{"compound": "TiNb3W2Al2", "space_group": "I4mm, #107", "method": "GGA-PBEsol", "average volume per atom [Å³ per atom]": 16}